Calculations on N on Si's site near the interface of SiO2 on Si0.75Ge0.25(001) strained to Si (depth in Si0.75Ge0.25 = 2.4 Å, relative to interface 1) with HSE06 (remark: one site in one model; shallow levels aren't counted; includes a wider rearrangement of the stack) yield a stable charge with the Fermi level at the VBM of Si0.75Ge0.25 of 0.00 e and a stable charge with the Fermi level at the CBM of Si0.75Ge0.25 of -1 e. With r2SCAN, we obtain for an O vacancy with added N near the interface of HfO2/SiO2 on Si0.75Ge0.25(001) strained to Si (0.1 Å inside the amorphous SiO2 layer, measured from interface 1 with the upper (001) face of Si0.75Ge0.25) (remark: one site in one model; shallow levels aren't counted) a stable charge with the Fermi level at the VBM of Si0.75Ge0.25 of 0.00 e and a stable charge with the Fermi level at the CBM of Si0.75Ge0.25 of -1 e. With HISS, we obtain for Cu on Si's site near the interface of pseudomorphic Si0.75Ge0.25 on Si(001) (d = 2.0 Å from interface 1 into Si0.75Ge0.25, NN: 4 Si) (remark: one site in one model; shallow levels aren't counted) a stable charge with the Fermi level at the VBM of Si0.75Ge0.25 of 0.00 e and a stable charge with the Fermi level at the CBM of Si0.75Ge0.25 of -2 e.